Simulation summary

Q: What does r2SCAN meta-GGA give for FeCr4Ta5 in P4/mmm, No. 123?
A: The log-log slope of magnetic moment versus volume is 3.66 and the bulk modulus is 211 GPa.